DFT results

r²SCAN run on InHf₄C₂P in P6̄m2 finished: C_abs/V of a small sphere in water (400–700 nm) = 15 μm²/μm³, C_abs/V of a small sphere in water (700–1350 nm) = 5.2 μm²/μm³
r²SCAN run on Nb₃PTe₃ in P6₃/m finished: C_abs/V of a small sphere in water (400–700 nm) = 14 μm²/μm³, C_abs/V of a small sphere in water (700–1350 nm) = 7.0 μm²/μm³
r²SCAN run on WRu3 in I4/mmm finished: C_abs/V of a small sphere in water (400–700 nm) = 8.5 μm²/μm³, C_abs/V of a small sphere in water (700–1350 nm) = 2.3 μm²/μm³
r²SCAN run on terbium nickel carbide TbNiC₂ in Amm2 finished: C_abs/V of a small sphere in water (400–700 nm) = 15 μm²/μm³, C_abs/V of a small sphere in water (700–1350 nm) = 7.2 μm²/μm³
r²SCAN run on strontium copper silver arsenide Sr₂Cu₃AgAs₄ in P4̄m2 finished: C_abs/V of a small sphere in water (400–700 nm) = 17 μm²/μm³, C_abs/V of a small sphere in water (700–1350 nm) = 11 μm²/μm³
r²SCAN+rVV10 run on sodium tantalum telluride NaTa₂Te₄ in C2/m finished: C_abs/V of a small sphere in water (400–700 nm) = 10 μm²/μm³, C_abs/V of a small sphere in water (700–1350 nm) = 5.3 μm²/μm³
r²SCAN run on titanium niobium carbide Ti₄NbC₄ in I4/m finished: C_abs/V of a small sphere in water (400–700 nm) = 14 μm²/μm³, C_abs/V of a small sphere in water (700–1350 nm) = 4.8 μm²/μm³
r²SCAN run on Sr2CuN in Cmcm finished: C_abs/V of a small sphere in water (400–700 nm) = 27 μm²/μm³, C_abs/V of a small sphere in water (700–1350 nm) = 5.0 μm²/μm³
r²SCAN run on CsCl-type AuHo finished: C_abs/V of a small sphere in water (400–700 nm) = 32 μm²/μm³, C_abs/V of a small sphere in water (700–1350 nm) = 4.4 μm²/μm³
r²SCAN run on strontium calcium indium nitride Sr₂Ca₂In₂N in I4₁/amd finished: C_abs/V of a small sphere in water (400–700 nm) = 21 μm²/μm³, C_abs/V of a small sphere in water (700–1350 nm) = 4.6 μm²/μm³
r²SCAN run on GaNb₄C₂S in P6̄m2 finished: C_abs/V of a small sphere in water (400–700 nm) = 15 μm²/μm³, C_abs/V of a small sphere in water (700–1350 nm) = 5.0 μm²/μm³
r²SCAN+rVV10 run on BaAuP in Cmcm finished: C_abs/V of a small sphere in water (400–700 nm) = 9.6 μm²/μm³, C_abs/V of a small sphere in water (700–1350 nm) = 2.8 μm²/μm³